Simulation summary

formula & symmetry & functional & bulk modulus [GPa] & observed \\
\hline
Ti6PtSb2 & P-62m & r²SCAN & 134 & - \\
Ba6S5F & C2/m & r2SCAN+rVV10 & 44 & - \\
triclinic C22H26N4O4 & #2 & r2SCAN+rVV10 & 15 & - \\
monoclinic Pt5La7 & #12 & r²SCAN & 58 & - \\
trigonal Al2NiLa3O9 & #150 & r2SCAN+U & 190 & - \\
hexagonal Zn2Rh3Mg3B & #189 & r²SCAN & 132 & - \\
orthorhombic MgAlF5·2H2O & #74 & r²SCAN & 72 & - \\
Pt2NbAl & P4/mmm & r²SCAN & 228 & - \\
Sr3Mn2Cu2Sb4 & P-3m1 & r2SCAN+rVV10 & 52 & - \\
triclinic C24H24N4O4Si & #2 & r2SCAN+rVV10 & 13 & - \\
wurtzite LiBr & P63mc & r²SCAN & 21 & LiBr (NaCl structure, Fm-3m): bulk modulus 23.8 GPa (298 K, adiabatic) \\
trigonal Rb2GeF6 & - & r²SCAN & 30 & - \\
BaCuAl3 & I4mm & r²SCAN & 58 & - \\
MgPt2Ga & I4/mmm & r²SCAN & 171 & - \\
tetragonal NbLaO4 & #141 & r²SCAN & 115 & NbLaO4 (C2/c): bulk modulus 111 GPa \\
tetragonal CuAg2GeSe4 & #82 & r²SCAN & 60 & - \\